Calculated properties

With LAK, we obtain for a sheet of Sb2SSeTe (R3m) (1 layer) (remark: doubtful) an electron affinity (EA) of 4.3 eV.
With vdW-DF-C09, we obtain for the (010) surface of TiNbO4 (Cmmm) (6.8 Å film) a D(E) averaged from about 0.2 eV below to about 0.2 eV above EF of 0.691 states/eV per atom.
With revPBE, we obtain for neutral V_Mg (site 1 of 4) in MgS (P6₃mc, no. 186) (48-atom cell, Mg-rich growth conditions) (remark: doubtful: it includes the strain energy of another functional's geometry) a defect formation enthalpy ΔHf of 5.9 eV.
With GFN1-xTB (tight binding), we obtain for HfSi2N4 (Pm) an average volume per atom of 13 A^3/atom.
With LDA, we obtain for the (11-20) surface of Ge₅Si (P3m1, no. 156) (4.0 Å thick hydrogen-passivated film) an ionisation energy of 5.1 eV.
Calculations on a (110)-oriented film of IrCoAl₂ (≈8 Å thick, Al → Ti substitution at the outermost Al sites) with PBEsol yield an E_vac − EF of 4.7 eV.
Calculations on the (010) surface of Li₂ScBiS₄ (C2/m, no. 12) (5.7-Å-thick slab) with PBE yield an electron affinity (EA) of 4.3 eV.
With PET-OMAD-S+D3(BJ) (machine-learned potential), we obtain for Hf₃SSe₅ (Cm, no. 8) a G_VRH of 32.61 GPa, a Young's modulus (Voigt–Reuss–Hill average) of 78.24 GPa and a VRH Poisson's ratio of 0.200.
Calculations on Si₂CGe (Cm, no. 8) with PBEsol yield a minimum interatomic distance of 1.904 Å.
Calculations on SnSi₃GeC₅ (C222₁, no. 20) with r2SCAN yield an average volume per atom of 12 A^3/atom.
Calculations on Sn substituting for Ga (site 2 of 2) in In2Ga2Se3Te (P3m1) (1 in 8) with LDA (remark: doubtful: the moment doesn't fit the electron count, so bands are partly filled on this k-mesh) yield a calculated energy gap between occupied and unoccupied states of 0.000 eV.
With PET-OMAD-S (machine-learned potential), we obtain for In4GaSb5 (R3m) a single-crystal elastic constant C44 of 18.69 GPa.
Calculations on B_C (site 1 of 2) in 4H-SiC (1/16 substitution) with r2SCAN (remark: doubtful: it includes the strain energy of another functional's geometry) yield a substitutional energy of 2.4 eV.
Calculations on neutral V_In in InGaZnO₄ (R3m, no. 160) (28-atom simulation cell, with respect to the elemental phases) with MACE-MPA-0+D3(BJ) (machine-learned potential) yield a defect formation enthalpy ΔHf of 8.2 eV.
With PBE, we obtain for the (100) surface of Ga₃PAsSb (Imm2, no. 44) (8.1-Å-thick slab) a calculated Eg of 0.7 eV.
With PET-OMAD-S (machine-learned potential), we obtain for InGa₂Al₃As₄P₂ (P1, no. 1) a G_VRH of 35.43 GPa, a Young's modulus (Voigt–Reuss–Hill average) of 90.59 GPa, a maximum phonon frequency at Γ (simulation cell) of 422.6 cm⁻¹, an E_mix (ref. InGa₂Al₃As₆ and InGa₂Al₃P₆, both P1) of 7.518 meV atom⁻¹, a VRH Poisson's ratio of 0.278 and a Vickers hardness predicted by an empirical model of 5.351 GPa.
Calculations on N_C in B1 NbC (N doping level: 6.25%) with PBEsol yield a length of lattice vector a of 4.447 Å, an average bond length at the dopant site (6 nearest neighbors) of 2.274 Å and a relative variation of the volume per atom of -0.225 %.
Calculations on Cd6S5Se (P3m1) with HSE06 yield a calculated largest energy gap near the Fermi level of 1.773 eV and a calculated energy gap between occupied and unoccupied states of 1.773 eV.
With HSEsol, we obtain for a 2D sheet of Hf₂Zr₂S₄TeSe₃ an ionisation energy of 5.8 eV.
With r2SCAN, we obtain for Pb₂Sn₄S₃Se₃ (Pm, no. 6) a length of lattice vector a of 7.488 Å, a b-axis length of 4.198 Å and a cell length c of 10.80 Å.
With PBE, we obtain for a (11-20)-oriented film of Ti (≈9 Å thick, Ti → Al substitution at the outermost Ti sites) a mean distance to the closest neighbouring atom of 2.794 Å, a geometric thickness (center to center of the outermost atoms) of 7.244 Å and a substituent–host nearest-neighbor distance in the film of 2.779 Å.
With PBEsol, we obtain for Pt₂Pd₃ (Immm, no. 71) (remark: doubtful: it includes the strain energy of another functional's geometry) a ΔHf of 0.0 eV atom⁻¹.
With PBE, we obtain for Zr₂MoWO₁₀ (Cm, no. 8) (remark: doubtful: it includes the strain energy of another functional's geometry) a ΔHf of -2.6 eV atom⁻¹.
With PBE, we obtain for the (010) surface of Ni₂GeSi (Pmc2₁, no. 26) (5.6-Å-thick slab) a D(E) averaged from about 0.2 eV below to about 0.2 eV above EF of 0.629 states/eV per atom.